crystal  symmetry  system  method  remark  ¹⁹F isotropic hfc constant [MHz]  ¹⁹F axial hyperfine parameter (A∥ − a_iso)/2 [MHz]
4H-carborundum  -  F at the C position next to B at the C position, 4H polytype, charge +1, spin 1/2, on the quasi-cubic site of C and the quasi-cubic site of C, about C1 symmetry, nucleus: F with 2 Si at 1.84 to 1.86 Å, part of the defect, 2.54 Å from the atom with the most spin  hybrid DFT (HSE06)  this charge is never the stable one; in a test radical the isotropic part was over 25% off the all-electron value  1514  57.9
diamond-cubic germanium  -  F interstitial next to a vacancy, at the measured lattice, charge -2, spin 1/2, about C1 symmetry, nucleus: F with 1 Ge at 1.80 Å, part of the defect, 2.6 Å from the atom with the most spin  r2SCAN on HSE06 geometries  probably depends on the cell's size; sensitive to the k-mesh; in a test radical the isotropic part was over 25% off the all-electron value  49.2  19.3
wurtzite gallium mononitride  -  F at the N position, charge +1, spin 1/2, about Cs symmetry, nucleus: F with 3 Ga at 2.05 to 2.07 Å, part of the defect, 2.67 Å from the atom with the most spin  PBEsol on HSE06 geometries  this charge is never the stable one; in a test radical the isotropic part was over 25% off the all-electron value  1461  77.5
β-gallium sesquioxide  -  missing Ga atom next to F at the O position, charge +1, spin 3/2, on the Ga site with 4 O at a mean 1.84 Å and the O site with 3 Ga at a mean 1.91 Å, about Cs symmetry, nucleus: F with 2 Ga at 1.96 Å, part of the defect, 3.06 Å from the atom with the most spin  hybrid DFT (HSE06)  the ground state is unsure; in a test radical the isotropic part was over 25% off the all-electron value  0.08  2.46
indium gallium zinc oxide (InGaZnO4)  P2/m  F interstitial next to Si at the Ga position, Ga and Zn ordered in rows, charge +1, spin 1/2, about C1 symmetry, nucleus: F with 1 Ga at 1.84 Å and 1 Zn at 1.95 Å, part of the defect, 2.29 Å from the atom with the most spin  PBEsol on HSE06 geometries  a lower, rearranged state exists; in a test radical the isotropic part was over 25% off the all-electron value  93.5  86.3
α-quartz silicon(IV) oxide  -  H interstitial next to the F interstitial, charge -1, spin 1/2, about C1 symmetry, nucleus: F with 1 Si at 1.70 Å, part of the defect, 2.55 Å from the atom with the most spin  hybrid DFT (HSE06)  this charge is never the stable one; in a test radical the isotropic part was over 25% off the all-electron value  10.2  21.4
baddeleyite-type hafnium(IV) oxide  -  N at the O position next to F at the O position, charge -1, spin 1/2, on the O site with 4 Hf at a mean 2.20 Å and the O site with 3 Hf at a mean 2.08 Å, about C1 symmetry, nucleus: F with 3 Hf at 2.17 to 2.29 Å, part of the defect, 2.17 Å from the atom with the most spin  hybrid DFT (HSE06)  in a test radical the isotropic part was over 25% off the all-electron value  16.0  6.23
hafnium(IV) silicate (HfSiO4)  I4_1/amd  F at the O position, charge 0, spin 1/2, about Cs symmetry, nucleus: F with 2 Hf at 2.09 to 2.24 Å and 1 O at 2.39 Å, part of the defect, 2.56 Å from the atom with the most spin  PBEsol on HSE06 geometries  this charge is never the stable one; in a test radical the isotropic part was over 25% off the all-electron value  -0.95  1.73
zinc-blende gallium monoarsenide  F-43m  F at the As position, charge +1, spin 1/2, about Cs symmetry, nucleus: F with 2 Ga at 2.04 to 2.05 Å, part of the defect, 3.13 Å from the atom with the most spin  hybrid DFT (HSE06)  this charge is never the stable one; in a test radical the isotropic part was over 25% off the all-electron value  487  25.7
C  Fd-3m  F on C's site, charge 0, spin 3/2, about C3v symmetry, nucleus: F with 1 C at 1.35 Å, part of the defect, 2.02 Å from the atom with the most spin  PBEsol on HSE06 geometries  a state with opposed spins is lower; not HSE06's ground state; in a test radical the isotropic part was over 25% off the all-electron value  962  -31.9
diamond cubic elemental silicon  Fd-3m  F interstitial next to the C interstitial, charge 0, spin 1/2, about Cs symmetry, nucleus: F with 1 Si at 1.66 Å, part of the defect, 2.7 Å from the atom with the most spin  hybrid DFT (HSE06)  sensitive to the k-mesh; rough, as it's sensitive to the k-mesh; in a test radical the isotropic part was over 25% off the all-electron value  -8.16  1.49
monoclinic zirconium(IV) oxide  -  H interstitial next to the F interstitial, charge +1, spin 1/2, about C1 symmetry, nucleus: F with 2 O at 2.14 to 2.31 Å and 3 Zr at 2.25 to 2.47 Å, part of the defect, 2.14 Å from the atom with the most spin  r2SCAN on HSE06 geometries  in a test radical the isotropic part was over 25% off the all-electron value  323  158
hafnium zirconate (HfZrO4)  Pc  H interstitial next to F at the O position, polar orthorhombic phase, Hf and Zr in alternate (001) planes, charge +1, spin 1/2, on the O site with 1 Hf and 2 Zr at a mean 2.11 Å, about C1 symmetry, nucleus: F with 2 Zr at 2.20 to 2.30 Å, 1 Hf at 2.25 Å and 1 O at 2.46 Å, part of the defect, 2.2 Å from the atom with the most spin  PBEsol on HSE06 geometries  this charge is never the stable one; in a test radical the isotropic part was over 25% off the all-electron value  -0.85  6.19
alpha-quartz germanium(IV) oxide  -  F at the O position, charge 0, spin 1/2, about C1 symmetry, nucleus: F with 1 Ge at 1.74 Å, part of the defect, 2.49 Å from the atom with the most spin  hybrid DFT (HSE06)  this charge is never the stable one; in a test radical the isotropic part was over 25% off the all-electron value  716  109
bixbyite diindium trioxide  Ia-3  missing In atom next to F at the O position, charge -1, spin 1/2, on the In site with 6 O at a mean 2.19 Å, about C1 symmetry, nucleus: F with 3 In at 2.21 to 2.31 Å, part of the defect, 4.61 Å from the atom with the most spin  PBEsol on HSE06 geometries  this charge is never the stable one; in a test radical the isotropic part was over 25% off the all-electron value  -0.28  0.88
α-aluminum(III) oxide  -  H interstitial next to F at the O position, charge +1, spin 1/2, about C1 symmetry, nucleus: F with 4 Al at 1.93 to 2.20 Å and 1 H at 2.01 Å, part of the defect, 2.01 Å from the atom with the most spin  PBEsol on HSE06 geometries  this charge is never the stable one; in a test radical the isotropic part was over 25% off the all-electron value  327  60.3
cubic Y2O3  Ia-3  F on O's site, charge 0, spin 1/2, about C1 symmetry, nucleus: F with 4 Y at 2.33 to 2.60 Å, part of the defect, 2.6 Å from the atom with the most spin  PBEsol on HSE06 geometries  this charge is never the stable one; in a test radical the isotropic part was over 25% off the all-electron value  109  4.99